Simulation summary

crystal	symmetry	system	theory	remark	result
MgCu2Ga	P4/mmm	-	SOGGA	-	Debye characteristic temperature from elastic data 341.1 K
CdCo2P2	I4/mmm, No. 139	-	r2SCAN+SOC	-	volume 13.2 Å³ per atom
Rb3TeF	Pm-3m, No. 221	-	DFT-r2SCAN	-	calculated E_gap 2.79 eV
LaHf2Al4	I4/mmm, No. 139	in the LaNb2Al4 lattice	DFT-HSE06	-	near-Fermi-level density of states (DOS, window half-width ≈ 0.2 eV) 0.642 states/eV per atom
MgV2Rh3	P4/mmm, No. 123	-	optB88-vdW	doubtful: it includes the strain energy of another functional's geometry	heat of formation -0.43 eV atom⁻¹
La3O4I	P4/mmm, No. 123	in the La3O4At lattice	SG4	-	static dielectric constant ε_0 20.2
HfSn4S6Se4	P3m1, No. 156	(0001) plane strained biaxially by -1.5%	rVV10	-	calculated E_gap 0.16 eV
ScNi2Si2	I4/mmm	-	DFT-r2SCAN	-	lowest zone-center optical phonon frequency (negative if imaginary) 173.7 cm-1